Simulation summary

Sn_3 on 2D hexagonal BN (monolayer), unreacted with the surface / r2SCAN+rVV10 (remark: this method missed its lab check) / energy change on going from the flat-lying to the heaped or upright form 0.10 eV